DFT results

Compound	Symmetry	System	Method	Volume per atom [Å³ per atom]
ZnGaInO4	R3m	-4.5% [0001] uniaxial strain	MACE-MPA-0 (machine-learned potential)	12.0
Ba2AgAuBi2	P-6m2	-2% uniaxial strain along [0001]	PET-OMat-S (machine-learned potential)	33.7
ScGeSbTe4	Cccm	-	MS2	29.9
hexagonal Ge2Sb2Te5	P-3m1	-	rVV10	31.6
AlIn3P3As	P1	-	GGA-PBEsol	24.7
TiWO5	I4mm	at 20 GPa	PBE+SOC	14.6
Na2Rb3Br5	I4/mmm	-	PET-MAD-S 1.6+D3(BJ) (machine-learned potential)	34.9
NiPt3Ge2Si2	Pm	-	SevenNet-0 (machine-learned potential)	15.4